Formula; Symmetry; System; Theory; Smallest eigenvalue of the on-site force-constant matrix of Al [eV/Å²]; Al self-force constant in the principal direction of intermediate stiffness [eV/Å²]; Maximum principal value of the onsite force-constant tensor Φii of the aluminum atom [eV/Å²]
4H-silicon carbide; P63mc, hexagonal; point defect Al_{C}, 4H, Al displaced from the h C lattice site, +3 charge state, 2 unpaired electrons, looks like an interstitial adjacent to a vacancy; r²SCAN; 13.3; 22.0; 22.0